Computed values

monoclinic cadmium bismuth oxide (CdBi2O6) in C2/m by PBEsol -> avg. NN distance at the Bi site (4 neighbors) 2.095 Å